Calculated properties

r2SCAN gives strontium titanium trioxide in Pm-3m (cubic perovskite structure, in tension along [110], other stresses relaxed) (remark: in r2SCAN the structure is unstable, or nearly so, even before it's strained; run without spin, though a magnetic state lies lower at the highest stress) a transverse strain ε⊥ orthogonal to [001] and the load under an applied tensile strain of 1% of -0.2 %, a transverse strain ε⊥ orthogonal to [001] and the load under an applied tensile strain of 2.5% of -0.5 %, a transverse strain ε⊥ orthogonal to [001] and the load under an applied tensile strain of 5% of -1.0 %, a transverse strain ε⊥ orthogonal to [001] and the load under an applied tensile strain of 7.5% of -1.3 %, a transverse strain ε⊥ orthogonal to [001] and the load under an applied tensile strain of 10% of -1.6 % and a transverse strain ε⊥ orthogonal to [001] and the load under an applied tensile strain of 12.5% of -1.8 %.
HSE06 on r2SCAN geometries gives an O atom (bonded to 1 In and 2 Ga; 3.57 Å from the defect) at an O vacancy (charge 0; the missing O was bonded to 1 In and 2 Ga; nearest metals In at 1.6 Å, Ga at 1.7 Å, Ga at 2.9 Å, In at 3.1 Å and Zn at 3.4 Å) in amorphous In-Ga-Zn-O (In:Ga:Zn = 1:2:1) (remark: such values missed their lab check; a learned potential made the glass; includes a lasting rearrangement of the glass) a ¹⁷O quadrupole coupling C_Q (eQV_zz/h) of 3.60 MHz.